Simulation summary

1. the reaction N2* → 2 N* on Si-terminated Mo5Si3(110): RPBE//rev-vdW-DF2 (remark: not checked against measurements) reaction energy (each species adsorbed separately) -1.05 eV
2. (2×1) Si(100) with one bromine atom chemisorbed on each atom of the surface dimers, etch step (*Si)2(*SiBr)SiBr + Cl2(g) → (*Si)2SiBrCl + *SiBrCl (Cl2 breaking the Si-Si dimer bond), 1.18 nm² cell: transition-state theory on RPBE//r²SCAN+rVV10 (remark: r2SCAN+rVV10 missed its lab check on barriers; a lower path may exist) log10 of the rate of crossing the barrier in s⁻¹ (from the gas at 1 Torr, per free site, 25 °C) -26.0, log10 of the rate of crossing the barrier in s⁻¹ (from the gas at 1 Torr, per free site, 250 °C) -13.8, log10 of the rate of crossing the barrier in s⁻¹ (from the gas at 1 Torr, per free site, 600 °C) -7.1
3. As1 Ga1 (space group F$\bar{4}$3m, cubic), Si on As's site at the Ga core of the Lomer edge dislocation, Burgers vector 1/2⟨110⟩, line along ⟨110⟩, glide plane (001), core structure: 5/7 ring, one defect per 16.0 Å of line: HSE06 on r²SCAN geometries (remark: the same calculation in r2SCAN missed its lab check in Si; may be much too strong, as the cell's other dislocations add to the shear; includes the potential of a charged line, which depends on the cell; the crystal between the cell's cores is strongly sheared) binding energy to the dislocation (positive if they attract, charge -1) 0.14 eV
4. ordered Ga$_{0.5}$Al$_{0.5}$Sb (space group P$\bar{4}$m2, tetragonal), molybdenum substitutional on gallium ($\mathrm{Mo_{Ga}}$), an ordered alloy: DD-RSH-CAM highest stable charge 1 e, lowest stable charge -1 e
5. reaction AlH3(N(CH3)3)* → AlH3* + N(CH3)3* on Al/Ir-terminated IrAl(110) precovered with 2.9 CH2CHCH2 per nm², 1.02 nm² cell: r²SCAN+rVV10//rev-vdW-DF2 (remark: the same calculation in rev-vdW-DF2 missed its lab check on clean surfaces' barriers; a bond is so stretched that an adsorbate may be little more than its pieces; the barrier may be far too high, as the path may not begin at the reactant's lowest pose; only an estimate, as no saddle converged) activation barrier from the adsorbed reactant 0.87 eV
6. amorphous phase of In-Ga-Zn-O with 5:1:3 cation stoichiometry, O atom (neighbours Zn at 2.08 Å (which has 4 O), In at 2.17 Å (6 O), In at 2.18 Å (6 O), In at 2.29 Å (5 O)), defect-free, quenched sample 5, 1 eV broadening, energy scale calibrated to ZnO's measured peak: r²SCAN with a full core hole (remark: such values missed their lab check; a learned potential made the glass) onset of the O K-edge absorption (where the cross-section reaches 0.25 Mb) 531.39 eV, centroid of the O K-edge absorption (over 528 to 548 eV) 538.23 eV, peak energy of the O K-edge absorption (1st of 4 peaks) 532.9 eV, peak energy of the O K-edge absorption (2nd of 4 peaks) 537.8 eV, peak energy of the O K-edge absorption (3rd of 4 peaks) 541.1 eV, peak energy of the O K-edge absorption (4th of 4 peaks) 544.9 eV
7. Hf–O bond cleavage in Hf(OH)$_3$-OHf(OH)$_3$ (a cluster model of HfO$_2$) by H$_2$O$_2$ in aqueous solution with the reagent's O–O bond left intact, 3 further explicit waters, etchant at 1 mol/L, a path on which the metal first binds the new group: PBE0-D3(BJ)/SMD//B3LYP-D4 (remark: this method missed its lab check; includes the metal's uptake of water; the metal may hold too few waters; forms with a further bridge, which can be much lower, were left out) Gibbs energy of the reactant complex relative to the separated reactants (25 °C) -64.8 kJ/mol, Gibbs energy of the first transition state relative to the separated reactants (Hf-O forms, 25 °C) -51.0 kJ/mol, Gibbs energy of the first intermediate relative to the separated reactants (with the bond whole and a new group other than water on the metal, 25 °C) -73.4 kJ/mol, Gibbs energy of the second intermediate relative to the separated reactants (with the bond whole and a new group other than water on the metal, 25 °C) -90.1 kJ/mol, Gibbs energy of the third intermediate relative to the separated reactants (with the bond whole and a new group other than water on the metal, 25 °C) -89.2 kJ/mol, Gibbs energy of the fourth transition state relative to the separated reactants (Hf-O breaks, 25 °C) -43.1 kJ/mol
8. substitutional Mg at the Ga dangling-bond site (three N neighbours) near the interface between SiO$_2$ and the polar faces of GaN, 0.7 Å into the GaN from interface 1, the Ga face, (0001), of GaN against SiO2: HSE06 (remark: one site in one model; a hybrid's energy for a metal is a doubtful reference; not checked against measurements) passivation reaction energy (negative if exothermic) exchanging atoms with hcp Mg and α-Ga (Fermi level at mid-gap of GaN) -0.85 eV
9. Ru (space group P6$_3$/mmc, hexagonal), ordered alloy with Zr on 1 of 16 Ru sites, neutral Ru15Zr cell of symmetry P-6m2: PBEsol mean lattice constant a (of the host's cell) 2.712 Å, mean lattice constant c (of the host's cell) 4.308 Å
10. one N atom on free-standing monolayer h-BN with a six-atom hole (one ring) whose 6 rim atoms each carry one H, where it lands: HSE06-D3(BJ) on r²SCAN+rVV10 geometries net spin moment 1 μB, calculated gap between the filled and empty levels at Γ (in a periodic sheet of 72 atoms) 3.28 eV
11. Ni3 Si1 (space group Pm$\bar{3}$m, cubic), I trapped at a vacancy of Ni, I next to 11 Ni and 1 Si, one Si atom moved from its own site to a site of Ni, including the vacancy's formation, I taken from HI with release of H2, removed Ni referred to the pure element: RPBE on rescaled r²SCAN geometries (remark: not checked against measurements) solution energy (without zero-point energy) 4.95 eV, solution energy (with zero-point energy from r2SCAN) 4.97 eV
12. Al(111)/wz-AlN(0001)/Al(111) heterostructure under short-circuit conditions, 8 cation planes thick, fcc Al strained to fit the film, abrupt single-domain model, polarized from bottom to top, with one N vacancy in the outermost layer at the bottom interface, one per 58 Å², neutral cell: RPBE on r²SCAN+rVV10 geometries (remark: not checked against measurements; an electrode reconstructed) vacancy formation energy (relative to N2 at 0 K, uncorrected) 3.07 eV
13. CH$_3$F on Al-terminated D0₂₃-ZrAl$_3$(110): rev-vdW-DF2 zero-point energy change on adsorption 0.03 eV, net Bader charge on the adsorbate -0.10 e, work function change on adsorption (one adsorbate per 1.47 nm²) -0.43 eV, highest harmonic wavenumber of the adsorbate 3080 cm-1
14. quartz (SiO$_2$) (space group P3$_2$21, trigonal), carbon–copper defect pair ($\mathrm{C_{O}}$–$\mathrm{Cu_{i}}$), charge +2, spin 1/2, about C1 symmetry, nucleus: Cu with 2 O at 1.86 to 1.89 Å and 1 C at 2.11 Å, part of the defect, 2.11 Å from the atom with the most spin: PBEsol on HSE06 geometries (remark: transition-metal guests' couplings missed their lab check; may be spin-contaminated; much of the isotropic part may be the PAW potential's error; the orbital term is left out, and may be large) isotropic ⁶³Cu hyperfine coupling a -10.3 MHz
15. Ir (space group Fm-3m), C-F pair (interstitial C and F off-centre on a vacant Ir site), 108-site supercell: RPBE on rescaled r²SCAN geometries (remark: not checked against measurements; may include binding to the vacancy beside F; the interaction reaches far, so further shells and periodic images may matter) binding energy (of the most stable configuration found, positive if they attract) 1.226 eV
16. Si–H bond breaking by F⁻ attack on SiH(GeH$_3$)(OH)-H in water (cluster model for SiGe), 3 further explicit waters, etchant at 1 mol/L, an alternative to the lowest path found, associative path: r²SCAN-D4/SMD//B3LYP-D4 (remark: this method missed its lab check; rough, as a constrained structure stands in for a saddle) Gibbs energy barrier at 25 °C (largest rise from the reactants or any minimum reached first) 66.7 kJ/mol
17. S_O defect near the amorphous HfO$_2$/1L WS$_2$ interface, 6.0 Å into the amorphous HfO2 from interface 1, at a site bonded to 3 Hf: HSE06+D3(BJ) (remark: one site in one model; this method missed its lab check) transition level above valence band of monolayer WS2 (+2/0) 0.60 eV, transition level below conduction band of monolayer WS2 (+2/0) 1.47 eV, transition level above valence band of amorphous HfO2 (+2/0) 1.90 eV, transition level below conduction band of amorphous HfO2 (+2/0) 3.66 eV
18. amidinate adlayer of MeC(NMe)2 on RuAl(110) terminated by both Al and Ru, 1.01 nm² cell, Me-amd: N,N'-dimethylacetamidinate: rev-vdW-DF2 (remark: not checked against measurements) mean formation energy per adsorbate (1.0 per nm², against CH4(g), NH3(g) and H2(g)) 2.80 eV, mean formation energy per adsorbate (2.0 per nm², against CH4(g), NH3(g) and H2(g)) 2.75 eV, mean formation energy per adsorbate (3.0 per nm², against CH4(g), NH3(g) and H2(g)) 2.93 eV, mean formation energy per adsorbate (3.9 per nm², against CH4(g), NH3(g) and H2(g)) 3.19 eV
19. additional yttrium atom in an a-C:H matrix with 36 atomic percent hydrogen, charge +2, mean over cells' lowest sites: r2SCAN (remark: this method missed its lab check; the glass is a bond-switching model; charge or spin leaves the guest in some cells) distance from Y to its nearest atom 2.25 Å
20. Co1 Si2, open step along [11-2] on the (111) surface, fluorite structure, unreconstructed, terrace ending in a whole Si-Co-Si layer, one layer high, from the vicinal (597) surface with terraces 13.2 Å wide, lowest-energy edge termination in PBEsol at midway chemical potentials, whose least coordinated atom is Si with 5 neighbours, with 1 more Si atom per period than the crystal and its terraces would have: PBEsol (remark: rough, as it depends on the slab's thickness; such dipoles came out smaller than the few measured ones) step dipole moment per period (positive if it lowers the work function) 0.259 D
21. uncovered (111) face of silver, Cl atom (in Cl3Ti; bonded to Ti; one of 3 alike) of the adsorbed product of the step TiCl4 → TiCl3* + Cl*, coverage 0.87 per nm²: r²SCAN+rVV10 (remark: the product may have lower forms) bond length Cl-Ti 2.21 Å, height above the adsorbate-free surface's top heavy atom 3.0 Å
22. F⁻-induced Ti–O bond scission in the TiO$_2$ model cluster Ti(OH)$_3$-OTi(OH)$_3$ in water, no further explicit waters, etchant at 1 mol/L, a path on which the metal first binds the new group: r²SCAN-D4/SMD//B3LYP-D4 (remark: this method missed its lab check; the change with temperature is unreliable; the metal has fewer neighbors than in many solids, so may react far more easily than its film; the metal may hold too few waters; with so few waters the barrier may be far off; ωB97M-V's barriers on metals are below measured ones; forms with a further bridge, which can be much lower, were left out) log10 of the Eyring rate per bond in s⁻¹ (80 °C, 1 mol/L of etchant) 5.7
23. an O vacancy near the interface of HfO2/SiO2 on Si0.75Ge0.25(001) strained to Si, 0.3 Å into the Si0.75Ge0.25 from interface 1, the upper (001) face of Si0.75Ge0.25 against SiO2, total charge 0, reaction: Si-Si + H2S → Si-SH + H-Si: r2SCAN (remark: one path at one site in one model; an end point may not be fully relaxed; more than one step, with one saddle converged; the path dips below its end; only H's modes are counted; not checked against measurements) zero-point correction to the forward barrier (with hydrogen) -0.137 eV, zero-point correction to the forward barrier (with deuterium) -0.097 eV, zero-point correction to the reverse barrier (with hydrogen) -0.094 eV, zero-point correction to the reverse barrier (with deuterium) -0.067 eV, zero-point correction to the reaction energy (with hydrogen) -0.042 eV, zero-point correction to the reaction energy (with deuterium) -0.030 eV
24. CH$_2$CH* → CH$_2$C* + H* step on the (101) face of Al/Cu-terminated θ-CuAl$_2$: r²SCAN+rVV10//rev-vdW-DF2 (remark: not checked against measurements; the surface itself rearranges) reaction energy (each species adsorbed separately) 0.58 eV